First-principles data

| Crystal | Case | Functional | Remark | Average energy of the third-lowest majority-spin Ti-d-derived state in the conduction band, referenced to the valence band maximum [eV] | Bottom of the third-lowest majority-spin Ti d level in the conduction band (above the valence band edge) [eV] | Top of the third-lowest majority-spin Ti d level in the conduction band (above the valence band edge) [eV] | Filling of the third-lowest majority-spin Ti d level in the conduction band [%] | Share on Ti of the third-lowest majority-spin Ti d level in the conduction band [%] |
|---|---|---|---|---|---|---|---|---|
| P63mc phase of ZnO incorporating 2.6×10²¹ Ti atoms per cm³ in place of 6.25% of its Zn atoms | periodic charge-neutral dopants, lattice of the undoped crystal from r2SCAN, site point group m, no spin-orbit coupling | r²SCAN | not checked against measurements; another form is close in energy, and other methods may prefer it | 4.53 | 4.06 | 5.20 | 0.0 | 60 |